DFT results

N vacancy with added S near the interface of SiO2 on Si3N4, 1.1 Å into the amorphous SiO2 from interface 1 | hybrid DFT (HSE06) (remark: one site in one model) | net spin moment, q = 0: 1 μB | d(S–Si), shortest bond of the S atom, q = 0: 2.067 Å | intrinsic atomic orbital (IAO) partial charge of S in charge state 0: -0.44 e | largest atomic Hirshfeld spin population, on Si, charge state 0: 0.51 μB
low-density a-InGaZnO$_4$ (ρ = 4.75 g/cm³), Ga atom (bonded to 4 O; 3.82 Å from the defect) at interstitial H (charge -1; as a hydroxyl; nearest metals Zn at 2.5 Å, In at 2.6 Å, Zn at 2.6 Å, In at 3.0 Å and Zn at 3.0 Å) | DFT (r2SCAN) (remark: not checked against measurements; a learned potential made the glass; it may ionize in a larger cell; metals trap two of the electrons, and in HSE06 such forms are almost never as stable as charge +1; without the cell's charged background, about 0.2 eV higher per unit of positive charge; with the core hole its sign may differ) | initial-state Ga 1s core-level binding energy shift relative to the Ga average in the defect-free film: -0.43 eV | Ga 1s binding energy shift in the initial-state approximation, relative to the same atom without the defect: -0.06 eV
SiMe3(OMe) adsorbed on bare Mo(110), coverage 0.89 per nm², intact | rev-vdW-DF2 (remark: the same calculation in r2SCAN+rVV10 missed its lab check) | ΔE$_{ads}$ (negative means binding): -0.85 eV
acid hydrolysis of the Ge–N bond by aqueous H$_3$O⁺ in the Ge(OH)$_3$-NH$_2$ cluster model of an oxidized germanium nitride surface, 3 further explicit waters, etchant at 1 mol/L, associative path | ωB97M-V/SMD//B3LYP-D4 (remark: this method missed its lab check; the change with temperature is unreliable) | Gibbs energy of activation at 80 °C taken as the largest increase from the reactants or any preceding minimum: 48.9 kJ mol⁻¹ | per-bond log10 TST rate (rate in s⁻¹) for 1 M etchant at T = 80 °C: 5.6 | Gibbs energy of activation at 160 °C taken as the largest increase from the reactants or any preceding minimum: 50.1 kJ mol⁻¹ | per-bond log10 TST rate (rate in s⁻¹) for 1 M etchant at T = 160 °C: 6.9
Mn on a Sc site at the Σ3 (112)[1$\bar{1}$0] symmetric tilt grain boundary of L1_2-ordered Al$_3$Sc, substituting on the most open Sc site, one solute atom per 1.64 nm² | DFT (r2SCAN) (remark: not checked against measurements) | impurity segregation energy with respect to a substitutional lattice site in bulk Al$_3$Sc (negative if bound): -0.63 eV
aqueous [WF4(OH)(H2O)], octahedral, doublet | B3LYP-D4/C-PCM with no outer waters | highest vibrational wavenumber in the harmonic approximation: 3800 1/cm
monoclinic HfO2(010) between W(110) electrodes, O atom (bonded to 3 Hf at 2.09 to 2.27 Å and 1 W at 2.15 Å; 2.1 Å into the monoclinic HfO2(010) from the electrode's outer plane) in a stack | r²SCAN ΔSCF (remark: atoms' shifts narrowly missed their lab check; one small model of the interface; the shift's zero is unsure by a few tenths of an eV) | O 1s peak shift towards higher binding energy from the average position in monoclinic HfO$_2$(010) at 3 to 5.5 Å from the metal surface: 0.33 eV
the reaction MoO2Cl2* → MoOCl2* + O* on Si-terminated tetragonal MoSi2(112) | harmonic transition-state theory on rev-vdW-DF2 (remark: this method missed its lab check on barriers) | log10 of the forward rate constant in s⁻¹ at 200 °C: 8.9 | log10 of the forward rate constant in s⁻¹ at 300 °C: 9.6 | log10 of the forward rate constant in s⁻¹ at 400 °C: 10.1 | log10 of the reverse rate coefficient in s⁻¹ per surface site at 300 °C, for unit coverages of the reacting species: 5.8 | log10 of the reaction probability per gas-surface collision at 300 °C: 0.0
beta-Si3N4 [P63/m], Y on Si's site, charge -2, spin 1/2, about Cs symmetry, nucleus: Si with 4 N at 1.71 to 1.74 Å, 4.63 Å from the atom with the most spin | hybrid DFT (HSE06) (remark: this charge is never the stable one; the isotropic part lacks core polarization) | ²⁹Si isotropic hf coupling (A$_{xx}$ + A$_{yy}$ + A$_{zz}$)/3: -98.9 MHz | anisotropic part b of the silicon-29 hyperfine interaction (where A∥ = a + 2b): -5.02 MHz
dissociation of aqueous [Sc(HO$_2$)(H$_2$O)$_5$]²⁺ into [Sc(HO$_2$)(OH)(H$_2$O)$_4$]⁺ and H⁺, ligand, in any protonation state: peroxide | ωB97M-V/SMD//B3LYP-D4 with 12 explicit outer waters (remark: this method missed its lab check; the method's mean absolute error on like measurements is 1.6 log units) | negative base-10 logarithm of the acid dissociation constant at 25 °C: 2.2 | standard Gibbs free energy of reaction at 25 °C: 12.3 kJ mol⁻¹
gaseous Ru(acac), name: (acetylacetonato)ruthenium | B2GP-PLYP-D3(BJ)//ωB97X-D3(BJ) (remark: a ground state's spin is unsure) | E$_{el}$(quartet) − E$_{el}$(doublet): 0.08 eV
amorphous In-Ga-Zn oxide (In:Ga:Zn = 1:3:6), O atom (bonded to 1 Ga and 3 Zn; 3.03 Å from the defect) at an O vacancy (charge +2; the missing O was bonded to 1 Ga and 3 Zn; nearest metals Zn at 2.0 Å, Zn at 2.5 Å, Zn at 2.7 Å, Ga at 2.8 Å and Ga at 3.1 Å) | DFT (r2SCAN) (remark: such values missed their lab check; a learned potential made the glass; includes a lasting rearrangement of the glass) | ¹⁷O quadrupolar coupling constant C_Q: 2.59 MHz | asymmetry parameter of the nuclear quadrupole interaction: 0.81
Ruddlesden-Popper Sr4Ti3O10, (001) film clamped to the lattice of SrVO3, space group Cmce | r²SCAN+rVV10 (remark: not checked against measurements) | mean Sr–X distance (X = bonded atom): 2.676 Å | min. Sr bond length: 2.491 Å | Sr effective coordination number: 10.1 | greatest distance of any Sr atom from its ideal site: 0.04 Å | mean Ti–X distance (X = bonded atom): 1.936 Å | min. Ti bond length: 1.912 Å
aqueous-phase attack of H2O on the oxide of SiGe (modeled by the Ge(OH)$_2$F-OSiH$_3$ cluster) with rupture of the Ge–O bond, 3 further explicit waters, in pure water, associative path | ωB97M-V/SMD//B3LYP-D4 (remark: this method missed its lab check; in ωB97M-V/SMD it lies below a neighboring minimum, so is no barrier from that side) | ΔG‡(TS2, H transfer) measured from the separated reactants at 25 °C: 6.0 kJ mol⁻¹ | ΔG(separated reactants → H-transfer TS3) at 25 °C: 15.6 kJ mol⁻¹
the gas-phase reaction SnCl3(hmds) → SnCl3 + hmds, hmds: bis(trimethylsilyl)amido | a collision-limit estimate on ωB97M(2)//PBE0-D3(BJ) (remark: not checked against measurements) | upper bound on log10(k∞/s⁻¹) at 200 °C: -16.6 | upper bound on log10(k∞/s⁻¹) at 300 °C: -10.1 | upper bound on log10(k∞/s⁻¹) at 400 °C: -5.4
diamond cubic elemental silicon [Fd$\bar{3}$m, cubic], oxygen–indium complex (O$_{i}$–In$_{Si}$), charge +1, atom: O with 2 Si at 1.64 to 1.68 Å, part of the defect | PBEsol ΔSCF on r²SCAN geometries (remark: such values missed their lab check; one k-point can split like atoms by about 0.3 eV; less sure, as charge may have moved towards the hole) | O 1s core-level binding energy shift relative to interstitial O in charge state 0: 0.66 eV
CaF2 [Fm-3m], O on F's site, in its lowest form at each charge | DD-r²SCAN (remark: not checked against measurements) | defect relaxation volume for q = 0: 2.4 Å^3
one H substituting for O in amorphous In-Ga-Zn oxide (In:Ga:Zn = 1:1:2), mean over 6 sites with 1 In + 1 Ga + 2 Zn around the site | hybrid DFT (HSE06) (remark: a learned potential made the glass; not checked against measurements) | reaction energy per H for filling the vacancy from H$_2$ gas (negative = favorable), charge state 0 when empty and +1 when filled, Fermi level at the CBM: -0.20 eV | reaction energy per H for filling the vacancy from H$_2$ gas (negative = favorable), charge state +2 when empty and +1 when filled, Fermi level at the CBM: -0.41 eV
Sn substituting for Al at the Σ3 (112)[1-10] symmetric tilt grain boundary in CsCl-type RuAl, one solute atom per 0.87 nm² | RPBE (remark: not checked against measurements) | ΔW$_{sep}$ per solute atom (Rice-Wang), solute at the most stable site of either fracture surface, negative for embrittlement: -1.39 eV
gaseous SiClI2, name: chlorodiiodosilyl radical | ωB97M-V//ωB97X-D3(BJ) | IP_ad: 7.36 eV
scandium rhodium germanide ScRhGe [Pnma, orthorhombic], r2SCAN structure, axes b < a < c | r²SCAN with spin–orbit coupling + Boltzmann transport with a constant mean free path (remark: not checked against measurements) | transverse Lorentz-force magnetoresistance Δρ/ρ (mean over three axes, B × MFP = 100 T nm): 0.96 % | transverse Lorentz-force magnetoresistance Δρ/ρ (mean over three axes, B × MFP = 1000 T nm): 29 % | longitudinal orbital magnetoresistance Δρ/ρ at Bℓ = 100 T nm, averaged over three axes: 0.30 % | longitudinal orbital magnetoresistance Δρ/ρ at Bℓ = 1000 T nm, averaged over three axes: 8.3 %
the gas-phase dissociative electron attachment e⁻ + Zn(NEt2)2 → Zn(NEt2)⁻ + NEt2 | r²SCAN-D4//ωB97X-D3(BJ) (remark: not checked against measurements) | thermodynamic threshold (T = 0 K): 1.67 eV
gas-phase reaction [GaH2(NEtMe)]2 → 2 GaH2(NEtMe) | ωB97M(2)//PBE0-D3(BJ) (remark: not checked against measurements) | enthalpy change of dissociation at 298 K: 193.9 kJ mol⁻¹
reaction Ru(tmm)(CO)3* + O* → Ru(CO)3* + CH2C(CH2)CH2O* on Ru(0001) precovered with 5.0 O per nm², 1.59 nm² cell, tmm: trimethylenemethane | rev-vdW-DF2 (remark: the barrier may be too low, as DFT didn't follow the whole path; DFT didn't follow the whole path; the saddle is mainly another motion than the bond's breaking) | d(Ru–C) at the transition state for the bond being cleaved: 2.35 Å | C–O distance in the transition state, forming bond: 1.45 Å | magnitude of the imaginary vibrational wavenumber at the saddle point, slab kept rigid: 106 1/cm | net Bader charge on the adsorbate in the activated complex: -1.49 e | zero-point vibrational energy correction to the forward reaction barrier: -0.01 eV